DFT-HSE06 gives LiSbS2 (C2/c, #15) a theoretical energy gap of 0.63 eV.
a study of an altermagnet's splitting in HSE06 (with r2SCAN+U's k-mesh correction) predicts that the iron gold fluoride Fe2AuF3 (Imm2, #44) has an average altermagnetic spin splitting (HSE06) of 0.026 eV.